Calculations on Ba2ZnO2F2 [I4/mmm] with r2SCAN yield a modulus of the zinc nuclear quadrupole coupling e²Qq/h of 46.5 MHz, a position of the highest-frequency peak in the zinc NQR spectrum of 14.0 MHz, an electric field gradient (EFG) Vzz at oxygen nuclei of 6.10 ×10²¹ V/m², an O-site field-gradient asymmetry parameter of 0.63, a modulus of the oxygen nuclear quadrupole coupling e²Qq/h of 3.77 MHz and a position of the highest-frequency peak in the oxygen NQR spectrum of 1.06 MHz.

With r2SCAN, we obtain for Nb2Ga3Al4 [C2/m] a theoretical bandgap energy of 0.00 eV.